Relaxed structures from a DFT study of Zr on Ga's site in GaP (F-43m)

They can include metastable forms and reference structures, such as a clean host or a free molecule. Learned potentials proposed many of the starting structures, and made any amorphous part.

A periodic cell (Ga127P128Zr, charge +1), relaxed in r2SCAN:
256
Lattice="-10.9039 10.9039 10.9039 10.9039 -10.9039 10.9039 10.9039 10.9039 -10.9039" pbc="T T T"
Ga 10.882 8.131 -8.131
Ga 8.13 10.882 -8.131
P 6.812 6.813 -6.813
P 12.272 6.794 -6.794
P 9.537 9.538 -6.802
P 6.793 12.273 -6.794
Ga 5.449 5.45 -5.45
Ga 10.898 5.438 -5.437
Ga 8.17 8.17 -5.44
Ga 5.437 10.898 -5.437
P 6.817 4.09 -4.09
P 12.267 4.083 -4.083
P 4.089 6.817 -4.09
P 9.54 6.812 -4.085
P 6.812 9.541 -4.085
P 4.082 12.267 -4.083
Ga 5.461 2.726 -2.726
Ga 10.902 2.722 -2.722
Ga 16.344 2.734 -2.734
Ga 2.726 5.461 -2.726
Ga 8.178 5.45 -2.722
Ga 13.626 5.453 -2.725
Ga 5.45 8.178 -2.722
Ga 10.902 8.177 -2.722
Ga 2.722 10.903 -2.722
Ga 8.176 10.902 -2.722
Ga 5.453 13.626 -2.725
Ga 2.733 16.344 -2.734
P 1.448 1.449 -1.449
P 6.818 1.364 -1.363
P 12.266 1.362 -1.362
P 17.705 1.366 -1.366
P 4.109 4.11 -1.369
P 9.541 4.088 -1.362
P 14.988 4.091 -1.363
P 1.363 6.819 -1.363
P 6.821 6.821 -1.363
P 12.265 6.815 -1.362
P 4.088 9.542 -1.362
P 9.542 9.542 -1.362
P 1.361 12.266 -1.362
P 6.815 12.266 -1.362
P 4.091 14.989 -1.363
P 1.365 17.706 -1.366
Zr -0.001 0 0
Ga 5.464 0 0
Ga 10.903 0 0
Ga 16.343 0 0
Ga 8.181 2.727 0.002
Ga 13.626 2.727 -0.001
Ga 2.772 2.773 0.021
Ga -0.001 5.465 0
Ga 5.466 5.466 0.006
Ga 10.903 5.452 0
Ga 2.726 8.181 0.002
Ga 8.181 8.182 0.001
Ga -0.001 10.904 0
Ga 5.451 10.904 0
Ga 2.726 13.626 -0.001
Ga -0.001 16.343 0
P 1.448 -1.449 1.449
P 6.818 -1.363 1.364
P 12.266 -1.362 1.362
P 17.705 -1.366 1.366
P -1.45 1.449 1.449
P 4.101 1.366 1.366
P 9.541 1.362 1.362
P 14.988 1.363 1.364
P 1.365 4.102 1.366
P 6.818 4.091 1.363
P 12.266 4.088 1.362
P -1.364 6.819 1.364
P 4.091 6.819 1.363
P 9.541 6.816 1.362
P 1.361 9.541 1.362
P 6.815 9.542 1.362
P -1.362 12.266 1.362
P 4.088 12.266 1.362
P 1.363 14.989 1.364
P -1.366 17.706 1.366
Ga 5.461 -2.726 2.726
Ga 10.902 -2.722 2.722
Ga 16.344 -2.734 2.734
Ga 8.181 0.001 2.727
Ga 13.626 -0.001 2.727
Ga 5.463 2.734 2.734
Ga 10.905 2.722 2.722
Ga 16.346 2.726 2.726
Ga -2.727 5.461 2.726
Ga 2.733 5.463 2.734
Ga 8.181 5.453 2.726
Ga 13.629 5.45 2.723
Ga 0.001 8.181 2.727
Ga 5.453 8.182 2.726
Ga 10.905 8.177 2.723
Ga -2.723 10.902 2.722
Ga 2.722 10.905 2.722
Ga 8.176 10.905 2.723
Ga -0.002 13.626 2.727
Ga 5.45 13.629 2.723
Ga -2.734 16.344 2.734
Ga 2.726 16.346 2.726
Ga 2.772 0.021 2.773
Ga 0.021 2.773 2.773
P 6.817 -4.09 4.09
P 12.267 -4.083 4.083
P 4.109 -1.369 4.11
P 9.541 -1.362 4.089
P 14.988 -1.363 4.091
P 1.365 1.366 4.102
P 6.818 1.363 4.092
P 12.266 1.362 4.089
P -1.369 4.11 4.11
P 4.09 4.091 4.091
P 9.54 4.083 4.083
P 14.99 4.09 4.09
P -4.09 6.817 4.09
P 1.363 6.819 4.091
P 6.813 6.814 4.087
P 12.266 6.812 4.085
P -1.363 9.542 4.089
P 4.082 9.541 4.083
P 9.54 9.54 4.085
P -4.083 12.267 4.083
P 1.361 12.266 4.089
P 6.812 12.267 4.085
P -1.364 14.989 4.092
P 4.089 14.99 4.09
Ga 5.449 -5.45 5.45
Ga 10.898 -5.438 5.438
Ga 10.909 5.438 5.438
Ga 8.177 8.178 5.443
Ga -5.438 10.898 5.438
Ga 5.437 10.909 5.438
Ga 2.726 -2.726 5.461
Ga 8.178 -2.722 5.45
Ga 13.626 -2.726 5.454
Ga -0.001 0 5.465
Ga 5.466 0.005 5.466
Ga 10.903 0 5.452
Ga -2.727 2.726 5.461
Ga 2.733 2.734 5.464
Ga 8.181 2.726 5.454
Ga 13.629 2.722 5.451
Ga -5.45 5.45 5.45
Ga 0.005 5.466 5.466
Ga 5.453 5.454 5.454
Ga -2.723 8.178 5.451
Ga 2.725 8.181 5.454
Ga -0.001 10.904 5.452
Ga -2.726 13.626 5.454
Ga 2.722 13.629 5.451
P 6.812 -6.813 6.813
P 12.272 -6.794 6.794
P 4.089 -4.09 6.818
P 9.54 -4.085 6.813
P 1.363 -1.364 6.819
P 6.821 -1.363 6.821
P 12.265 -1.362 6.816
P -1.364 1.363 6.819
P 4.091 1.363 6.819
P 9.541 1.362 6.816
P -4.09 4.09 6.818
P 1.363 4.091 6.819
P 6.813 4.086 6.814
P 12.266 4.085 6.813
P -6.814 6.813 6.813
P -1.364 6.821 6.821
P 4.086 6.814 6.814
P 9.534 6.794 6.794
P -4.085 9.541 6.813
P 1.362 9.542 6.816
P 6.793 9.535 6.794
P -6.795 12.273 6.794
P -1.363 12.266 6.816
P 4.084 12.267 6.813
Ga 10.882 -8.131 8.131
Ga 10.925 8.131 8.131
Ga -8.131 10.882 8.131
Ga 8.13 10.925 8.131
Ga 8.17 -5.44 8.17
Ga 5.45 -2.722 8.178
Ga 10.902 -2.723 8.177
Ga 2.726 0.001 8.181
Ga 8.181 0.001 8.182
Ga 0.001 2.727 8.181
Ga 5.453 2.726 8.182
Ga 10.905 2.723 8.177
Ga 8.177 5.443 8.178
Ga -2.723 5.45 8.178
Ga 2.725 5.453 8.182
Ga -5.441 8.17 8.17
Ga 0.001 8.182 8.182
Ga 5.442 8.178 8.178
Ga -2.723 10.902 8.177
Ga 2.722 10.905 8.177
P 9.537 -6.802 9.538
P 6.812 -4.085 9.541
P 4.088 -1.362 9.542
P 9.542 -1.363 9.542
P 1.361 1.362 9.541
P 6.815 1.362 9.542
P -1.363 4.088 9.542
P 4.082 4.083 9.541
P 9.54 4.085 9.541
P -4.085 6.812 9.541
P 1.362 6.815 9.542
P 6.793 6.794 9.535
P -6.803 9.538 9.538
P -1.363 9.542 9.542
P 4.084 9.54 9.54
P 9.454 9.455 9.455
Ga 8.13 -8.131 10.883
Ga 5.437 -5.438 10.898
Ga 2.722 -2.722 10.903
Ga 8.176 -2.723 10.903
Ga -0.001 0 10.904
Ga 5.451 0 10.904
Ga -2.723 2.722 10.903
Ga 2.722 2.722 10.905
Ga 8.176 2.723 10.905
Ga -5.438 5.438 10.899
Ga 5.437 5.437 10.909
Ga -0.001 5.452 10.904
Ga -8.132 8.131 10.883
Ga 8.13 8.131 10.925
Ga -2.723 8.177 10.903
Ga 2.722 8.177 10.905
P 6.793 -6.794 12.273
P 4.082 -4.083 12.267
P 1.361 -1.362 12.267
P 6.815 -1.362 12.266
P -1.362 1.362 12.267
P 4.088 1.362 12.266
P -4.083 4.083 12.267
P 1.361 4.088 12.266
P 6.812 4.085 12.267
P -6.795 6.794 12.273
P -1.363 6.816 12.266
P 4.084 6.812 12.267
Ga 5.453 -2.726 13.626
Ga 2.726 -0.001 13.627
Ga -0.002 2.727 13.627
Ga 5.45 2.722 13.63
Ga -2.726 5.454 13.626
Ga 2.722 5.45 13.63
P 4.091 -1.363 14.989
P 1.363 1.364 14.989
P -1.364 4.091 14.989
P 4.089 4.09 14.99
Ga 2.733 -2.734 16.344
Ga -0.001 0 16.343
Ga -2.734 2.734 16.344
Ga 2.726 2.726 16.347
P 1.365 -1.366 17.706
P -1.366 1.366 17.706

A periodic cell (Ga127P128Zr, net moment 1 μB), relaxed in r2SCAN:
256
Lattice="-10.9039 10.9039 10.9039 10.9039 -10.9039 10.9039 10.9039 10.9039 -10.9039" pbc="T T T"
P 12.347 9.45 -9.435
Ga 10.908 8.134 -8.125
Ga 8.145 10.906 -8.131
P 6.816 6.816 -6.814
P 12.271 6.782 -6.775
P 9.538 9.536 -6.801
P 6.791 12.272 -6.781
Ga 5.452 5.453 -5.453
Ga 10.901 5.43 -5.427
Ga 8.175 8.175 -5.443
Ga 13.632 8.173 -5.437
Ga 5.436 10.902 -5.432
P 6.815 4.09 -4.09
P 12.268 4.075 -4.074
P 4.09 6.818 -4.091
P 9.539 6.81 -4.082
P 6.812 9.54 -4.083
P 4.078 12.268 -4.078
Ga 10.903 2.717 -2.717
Ga 8.176 5.449 -2.722
Ga 13.631 5.448 -2.721
Ga 5.45 8.178 -2.723
Ga 10.903 8.175 -2.723
Ga 2.719 10.903 -2.72
Ga 8.176 10.904 -2.723
Ga 5.449 13.63 -2.722
P 6.81 1.362 -1.364
P 12.269 1.359 -1.359
P 4.102 4.106 -1.367
P 9.539 4.085 -1.361
P 14.995 4.086 -1.361
P 6.818 6.819 -1.362
P 12.267 6.813 -1.361
P 4.085 9.54 -1.361
P 9.541 9.541 -1.362
P 1.359 12.268 -1.361
P 6.813 12.267 -1.361
P 4.086 14.993 -1.362
Zr -0.001 0 0
Ga 5.447 0 0
Ga 10.903 0 0
Ga 16.36 0 0
Ga 8.174 2.724 0
Ga 13.633 2.723 0.001
Ga 2.749 2.755 0.005
Ga 10.903 5.449 0
Ga -0.001 5.452 0
Ga 5.459 5.461 0.001
Ga 2.723 8.177 0
Ga 8.18 8.18 0.001
Ga -0.001 10.904 0
Ga 5.449 10.904 0
Ga 2.723 13.631 0
Ga 5.459 16.347 -0.001
Ga -0.001 16.355 0
Ga 2.749 19.053 -0.005
P 6.81 -1.362 1.364
P 12.269 -1.359 1.36
P 17.723 -1.36 1.366
P 4.084 1.36 1.366
P 9.537 1.359 1.36
P 14.997 1.362 1.364
P 1.359 4.092 1.369
P 6.811 4.086 1.362
P 12.268 4.085 1.361
P -1.363 6.814 1.365
P 4.086 6.815 1.362
P 9.54 6.813 1.362
P 1.359 9.539 1.361
P 6.813 9.541 1.362
P -1.36 12.268 1.361
P 4.085 12.267 1.361
P 1.361 14.993 1.365
P -1.361 17.716 1.369
P 4.102 17.701 1.368
P -1.444 1.454 1.469
Ga 5.452 -2.726 2.73
Ga 10.903 -2.717 2.717
Ga 16.358 -2.724 2.727
Ga 8.174 0 2.726
Ga 13.632 0 2.726
Ga 5.449 2.724 2.727
Ga 10.904 2.717 2.717
Ga 16.355 2.726 2.73
Ga 8.176 5.448 2.721
Ga 13.63 5.449 2.722
Ga -2.726 5.457 2.732
Ga 2.724 5.454 2.729
Ga 0 8.178 2.728
Ga 5.448 8.178 2.722
Ga 10.904 8.175 2.723
Ga -2.72 10.903 2.72
Ga 2.719 10.904 2.72
Ga 8.176 10.904 2.723
Ga -0.001 13.63 2.728
Ga 5.45 13.629 2.723
Ga -2.726 16.354 2.729
Ga 2.725 16.35 2.732
Ga 2.758 -0.002 2.773
Ga -0.005 2.77 2.779
P 6.815 -4.09 4.09
P 12.268 -4.075 4.074
P 4.112 -1.368 4.123
P 9.539 -1.361 4.087
P 14.994 -1.362 4.091
P 1.364 1.368 4.103
P 6.813 1.362 4.091
P 12.267 1.361 4.087
P -1.369 4.122 4.129
P 4.086 4.088 4.09
P 9.538 4.075 4.074
P 14.991 4.09 4.09
P -4.091 6.819 4.092
P 1.362 6.817 4.093
P 6.81 6.81 4.081
P 12.267 6.81 4.082
P -1.363 9.541 4.09
P 4.078 9.54 4.078
P 9.54 9.54 4.083
P -4.08 12.268 4.078
P 1.362 12.267 4.09
P 6.812 12.268 4.083
P -1.363 14.99 4.093
P 4.09 14.989 4.092
Ga 13.629 -2.723 5.45
Ga 8.177 2.723 5.45
Ga 10.905 5.43 5.428
Ga 8.175 8.173 5.438
Ga 5.436 10.905 5.432
Ga 5.452 -5.453 5.453
Ga 8.178 -2.724 5.452
Ga -0.001 0 5.46
Ga 5.466 0.001 5.472
Ga 10.903 0 5.451
Ga -2.729 2.731 5.467
Ga 2.727 2.729 5.461
Ga 13.629 2.724 5.452
Ga -5.453 5.453 5.453
Ga 0.001 5.474 5.477
Ga 5.45 5.451 5.451
Ga -2.727 8.18 5.454
Ga 2.725 8.18 5.453
Ga -0.001 10.904 5.453
Ga -2.726 13.628 5.453
Ga 2.725 13.627 5.454
P 6.816 -6.816 6.814
P 4.093 -4.094 6.823
P 9.541 -4.087 6.811
P 1.363 -1.364 6.821
P 6.824 -1.364 6.826
P 12.266 -1.363 6.815
P -1.364 1.364 6.821
P 4.091 1.364 6.821
P 9.541 1.363 6.815
P -4.094 4.094 6.823
P 1.363 4.094 6.822
P 6.812 4.085 6.813
P 12.266 4.087 6.811
P -1.366 6.829 6.83
P 4.087 6.814 6.814
P 9.535 6.782 6.775
P -4.091 9.542 6.814
P 1.363 9.543 6.817
P 6.791 9.536 6.781
P 12.268 9.536 6.801
P -1.365 12.265 6.817
P 4.09 12.266 6.814
Ga 10.899 8.134 8.125
Ga 8.145 10.902 8.131
Ga 8.178 -5.45 8.175
Ga 13.628 -5.446 8.172
Ga 5.454 -2.726 8.182
Ga 10.903 -2.726 8.176
Ga 2.726 0 8.181
Ga 8.184 0.001 8.184
Ga 0 2.729 8.181
Ga 5.453 2.725 8.181
Ga 10.903 2.726 8.176
Ga 8.178 5.446 8.172
Ga 13.628 5.45 8.175
Ga -2.728 5.456 8.183
Ga 2.726 5.454 8.182
Ga -5.455 8.18 8.177
Ga 0 8.187 8.187
Ga 5.451 8.178 8.174
Ga -2.729 10.904 8.178
Ga 2.728 10.904 8.178
Ga -5.452 13.63 8.174
Ga 5.454 13.628 8.177
P 9.46 9.45 9.435
P 9.543 -6.812 9.535
P 6.816 -4.089 9.542
P 12.265 -4.089 9.539
P 4.089 -1.363 9.542
P 9.544 -1.364 9.543
P 1.361 1.362 9.542
P 6.817 1.363 9.543
P -1.364 4.091 9.543
P 4.084 4.084 9.542
P 9.541 4.089 9.539
P -4.093 6.817 9.543
P 1.364 6.819 9.543
P 6.801 6.798 9.536
P 12.263 6.812 9.535
P -6.82 9.544 9.538
P -1.367 9.545 9.545
P 4.093 9.542 9.54
P 6.819 12.264 9.538
Ga 8.154 -8.149 10.899
Ga 5.444 -5.443 10.903
Ga 2.723 -2.724 10.903
Ga 8.179 -2.727 10.904
Ga -0.001 0 10.904
Ga 5.453 0 10.904
Ga -2.724 2.724 10.903
Ga 2.723 2.724 10.905
Ga 8.179 2.727 10.904
Ga 5.444 5.443 10.905
Ga -0.001 5.455 10.904
Ga 8.154 8.149 10.909
Ga -2.73 8.18 10.904
Ga 2.729 8.18 10.904
P 6.801 -6.798 12.272
P 4.084 -4.085 12.266
P 1.361 -1.362 12.266
P 6.817 -1.363 12.265
P -1.363 1.362 12.266
P 4.089 1.363 12.266
P -4.086 4.084 12.266
P 1.363 4.091 12.265
P 6.816 4.089 12.266
P -1.365 6.819 12.265
P 4.091 6.817 12.266
Ga 5.453 -2.725 13.627
Ga 2.726 0 13.627
Ga -0.001 2.729 13.627
Ga 5.454 2.726 13.626
Ga -2.727 5.454 13.626
Ga 2.727 5.456 13.625
P 4.091 -1.364 14.987
P 1.363 1.364 14.987
P -1.365 4.094 14.986
P 4.093 4.094 14.985
Ga 2.727 -2.729 16.347
Ga -0.001 0 16.348
Ga 5.466 -0.001 16.336
Ga -2.729 2.729 16.347
Ga 2.728 2.731 16.342
Ga -0.002 5.474 16.331
P 4.086 -4.088 17.718
P -1.365 1.368 17.705
P 4.112 1.368 17.685
P 1.368 4.122 17.679
Ga 2.758 0.002 19.035
Ga 0.004 2.77 19.029
P 1.443 1.454 20.339

A periodic cell (Ga127P128Zr, charge -1, net moment 2 μB), relaxed in r2SCAN:
256
Lattice="-10.9039 10.9039 10.9039 10.9039 -10.9039 10.9039 10.9039 10.9039 -10.9039" pbc="T T T"
Ga 10.92 8.148 -8.148
Ga 8.146 10.921 -8.147
P 6.816 6.817 -6.817
P 12.269 6.784 -6.784
P 9.539 9.54 -6.817
P 6.782 12.271 -6.784
Ga 5.454 5.456 -5.455
Ga 8.181 8.182 -5.456
Ga 10.905 5.434 -5.434
Ga 5.433 10.906 -5.434
P 6.819 4.092 -4.092
P 12.266 4.076 -4.076
P 4.091 6.82 -4.092
P 9.54 6.814 -4.089
P 6.813 9.541 -4.088
P 4.075 12.267 -4.076
Ga 5.455 2.73 -2.73
Ga 10.902 2.718 -2.717
Ga 16.359 2.722 -2.721
Ga 13.629 5.449 -2.722
Ga 2.73 5.456 -2.73
Ga 8.18 5.454 -2.726
Ga 5.453 8.181 -2.726
Ga 10.904 8.178 -2.729
Ga 2.717 10.904 -2.717
Ga 8.177 10.905 -2.729
Ga 5.448 13.63 -2.723
Ga 2.72 16.36 -2.721
P 1.452 1.453 -1.452
P 6.811 1.363 -1.362
P 12.268 1.359 -1.358
P 17.72 1.363 -1.363
P 4.119 4.12 -1.367
P 9.539 4.088 -1.361
P 14.991 4.09 -1.362
P 1.362 6.812 -1.363
P 6.826 6.827 -1.363
P 12.264 6.816 -1.363
P 4.087 9.54 -1.361
P 9.543 9.544 -1.365
P 1.358 12.269 -1.358
P 6.815 12.266 -1.363
P 4.089 14.992 -1.362
P 1.362 17.721 -1.363
Zr -0.001 0 0.001
Ga 5.443 0 0.001
Ga 10.902 0 0.001
Ga 16.363 0 0.001
Ga 8.173 2.725 0
Ga 13.632 2.726 0.002
Ga 2.755 2.756 -0.017
Ga -0.001 5.444 0.001
Ga 5.468 5.469 -0.002
Ga 10.903 5.452 0
Ga 2.724 8.174 -0.001
Ga 8.185 8.185 0.001
Ga -0.001 10.904 0.001
Ga 5.451 10.904 0
Ga 2.724 13.633 0.002
Ga -0.001 16.364 0
P 6.811 -1.363 1.364
P 12.268 -1.359 1.36
P 17.72 -1.363 1.364
P 4.085 1.363 1.364
P 9.537 1.359 1.36
P 14.994 1.363 1.364
P 1.362 4.086 1.364
P 6.814 4.089 1.363
P 12.266 4.088 1.362
P -1.364 6.812 1.363
P 4.089 6.815 1.363
P 9.541 6.816 1.364
P 1.359 9.538 1.36
P 6.815 9.542 1.364
P -1.36 12.269 1.36
P 4.087 12.267 1.362
P 1.362 14.995 1.364
P -1.365 17.721 1.364
P 1.452 -1.453 1.453
P -1.455 1.453 1.453
Ga 5.455 -2.731 2.731
Ga 10.902 -2.718 2.719
Ga 16.359 -2.721 2.722
Ga 8.173 -0.001 2.726
Ga 13.632 0.001 2.726
Ga 5.446 2.721 2.722
Ga 10.902 2.718 2.719
Ga 16.35 2.731 2.731
Ga 2.72 5.447 2.722
Ga 8.177 5.449 2.724
Ga -2.732 5.456 2.731
Ga 13.626 5.455 2.727
Ga -0.002 8.174 2.726
Ga 5.449 8.177 2.723
Ga 10.902 8.179 2.73
Ga -2.719 10.904 2.719
Ga 2.717 10.903 2.719
Ga 8.177 10.903 2.73
Ga 0 13.633 2.727
Ga 5.453 13.627 2.727
Ga -2.722 16.36 2.722
Ga 2.729 16.351 2.731
Ga 2.755 -0.018 2.757
Ga -0.019 2.756 2.756
P 6.819 -4.093 4.093
P 12.266 -4.076 4.077
P 4.119 -1.368 4.121
P 9.539 -1.361 4.089
P 14.991 -1.363 4.091
P 1.362 1.363 4.087
P 6.813 1.363 4.091
P 12.266 1.362 4.089
P -1.368 4.12 4.12
P 4.086 4.087 4.087
P 9.539 4.077 4.077
P 14.986 4.092 4.093
P -4.094 6.82 4.093
P 1.362 6.815 4.09
P 6.811 6.811 4.084
P 12.266 6.814 4.089
P -1.362 9.54 4.088
P 4.076 9.54 4.077
P 9.54 9.541 4.092
P -4.077 12.267 4.077
P 1.361 12.267 4.089
P 6.813 12.266 4.09
P -1.364 14.993 4.09
P 4.091 14.987 4.093
Ga 10.905 -5.434 5.435
Ga -0.001 0 5.444
Ga 2.72 2.721 5.448
Ga 5.447 5.448 5.449
Ga 10.901 5.434 5.435
Ga 2.722 8.177 5.45
Ga 8.173 8.173 5.448
Ga -5.435 10.906 5.435
Ga 5.433 10.902 5.435
Ga 5.454 -5.456 5.456
Ga 2.729 -2.731 5.456
Ga 8.179 -2.726 5.455
Ga 13.629 -2.723 5.45
Ga 5.468 -0.002 5.47
Ga 10.903 0 5.453
Ga -2.732 2.731 5.456
Ga 8.176 2.723 5.45
Ga 13.626 2.727 5.455
Ga -5.457 5.455 5.456
Ga -0.003 5.469 5.47
Ga -2.727 8.181 5.455
Ga -0.001 10.904 5.453
Ga -2.724 13.63 5.45
Ga 2.725 13.627 5.455
P 6.816 -6.817 6.817
P 12.27 -6.784 6.784
P 4.091 -4.092 6.821
P 9.54 -4.089 6.815
P 1.362 -1.363 6.812
P 6.826 -1.363 6.828
P 12.264 -1.364 6.817
P -1.365 1.363 6.812
P 4.088 1.363 6.816
P 9.541 1.364 6.817
P -4.094 4.092 6.82
P 1.361 4.09 6.815
P 6.81 4.084 6.812
P 12.265 4.089 6.815
P -6.818 6.817 6.817
P -1.364 6.827 6.828
P 4.083 6.811 6.812
P 9.536 6.784 6.785
P -4.09 9.541 6.815
P 1.363 9.542 6.817
P 6.783 9.537 6.784
P -6.785 12.271 6.784
P -1.365 12.265 6.817
P 4.088 12.266 6.815
Ga 10.92 -8.148 8.148
Ga 10.885 8.148 8.148
Ga -8.149 10.921 8.148
Ga 8.147 10.886 8.148
Ga 8.181 -5.456 8.183
Ga 5.453 -2.727 8.181
Ga 10.904 -2.729 8.179
Ga 2.724 -0.001 8.175
Ga 8.184 0 8.187
Ga -0.003 2.726 8.175
Ga 5.448 2.723 8.178
Ga 10.902 2.73 8.179
Ga 2.722 5.449 8.178
Ga 8.172 5.448 8.174
Ga -2.728 5.454 8.181
Ga -5.458 8.182 8.183
Ga -0.001 8.186 8.186
Ga 5.447 8.173 8.174
Ga -2.731 10.905 8.179
Ga 2.728 10.903 8.179
P 9.539 -6.817 9.54
P 6.813 -4.089 9.541
P 4.087 -1.361 9.541
P 9.543 -1.365 9.545
P 1.358 1.36 9.539
P 6.815 1.364 9.543
P -1.363 4.088 9.541
P 4.075 4.077 9.541
P 9.539 4.092 9.542
P -4.09 6.814 9.542
P 1.362 6.816 9.543
P 6.782 6.784 9.537
P -6.818 9.54 9.541
P -1.367 9.544 9.545
P 4.091 9.541 9.541
P 9.449 9.451 9.452
Ga 8.147 -8.148 10.921
Ga 5.433 -5.434 10.906
Ga 2.717 -2.718 10.904
Ga 8.177 -2.729 10.905
Ga -0.001 0 10.904
Ga 5.451 0 10.904
Ga -2.719 2.718 10.904
Ga 2.717 2.718 10.904
Ga 8.177 2.73 10.904
Ga -5.435 5.434 10.907
Ga 5.433 5.435 10.903
Ga -0.001 5.452 10.904
Ga -8.148 8.147 10.922
Ga 8.146 8.147 10.887
Ga -2.731 8.178 10.906
Ga 2.728 8.179 10.903
P 6.783 -6.784 12.271
P 4.075 -4.076 12.267
P 1.358 -1.359 12.27
P 6.815 -1.363 12.266
P -1.36 1.359 12.269
P 4.087 1.362 12.268
P -4.077 4.076 12.268
P 1.36 4.088 12.268
P 6.813 4.089 12.267
P -6.785 6.783 12.272
P -1.365 6.816 12.266
P 4.087 6.815 12.267
Ga 5.448 -2.723 13.631
Ga 2.725 0.001 13.634
Ga 0 2.726 13.634
Ga 5.453 2.726 13.628
Ga -2.724 5.449 13.631
Ga 2.725 5.455 13.628
P 4.089 -1.362 14.993
P 1.362 1.363 14.996
P -1.364 4.09 14.993
P 4.091 4.093 14.988
Ga 2.721 -2.721 16.361
Ga -0.001 0 16.365
Ga -2.722 2.721 16.361
Ga 2.729 2.73 16.352
P 1.363 -1.364 17.722
P -1.365 1.363 17.721
